HfZrO<sub>4</sub> (Pc), pair made of W at the Hf position and Sr at the Hf position, polar orthorhombic phase, Hf and Zr in alternate (001) planes, charge 0, atom: W with 7 O at 1.79 to 2.24 Å, part of the defect
functional: HSE06 ΔSCF on r2SCAN geometries
remark: such values missed their lab check, which had only other elements
W 4f XPS chemical shift vs. W on the Hf site (q = +2): -0.35 eV